low-density non-crystalline InGaZnO4 (mass density 4.75 g/cm³), O atom (of a hydroxyl; neighbours Ga at 2.04 Å (which has 5 O), In at 2.26 Å (5 O), In at 2.42 Å (6 O); H at 0.976 Å; 0.98 Å from the defect) at interstitial H (charge +1; as a hydroxyl; nearest metals Ga at 2.5 Å, In at 2.8 Å, In at 2.9 Å, In at 3.0 Å and In at 3.0 Å) by LAK on r²SCAN geometries (remark: such values missed their lab check; a learned potential made the glass; includes a lasting rearrangement of the glass) => ¹⁷O quadrupole coupling C_Q (eQV_zz/h) -5.61 MHz, EFG tensor asymmetry 0.38
alpha-quartz silica, substitutional phosphorus impurity at the oxygen site (P_{O}), charge 0, spin 1/2, about C1 symmetry, nucleus: O with 2 Si at 1.62 Å, 2.99 Å from the atom with the most spin by r²SCAN on HSE06 geometries (remark: in a test radical the isotropic part was over 25% off the all-electron value) => Fermi contact hyperfine coupling a_iso of ¹⁷O -4.42 MHz, ¹⁷O dipolar hyperfine coupling T (A∥ = a_iso + 2T) -3.93 MHz